(101)-oriented alpha-cristobalite SiO₂ with a silanol number of 4.9 OH/nm2 (all single silanols), reaction O-Ta(NMe2)4* → O-TaH(NMe2)3* + MeN=CH2 (β-hydride elimination; following O-H* + Ta(NMe2)5 → O-Ta(NMe2)4* + HNMe2; the grafted Ta is bonded to one O of the surface), 1.63 nm² cell
functional: HSE06-D3(BJ)//r2SCAN+rVV10
remark: not checked against measurements; a lower path may exist; the saddle may be that of another motion
activation barrier: 1.92 eV
reverse barrier (from the adsorbed products): 0.13 eV
overall barrier (largest rise from any state to a later one, desorption included): 2.19 eV